compound, space group, method, ΔEf [eV atom⁻¹]
Mg2Cd2S2TeSe, Pm, DFT-PBEsol, -0.9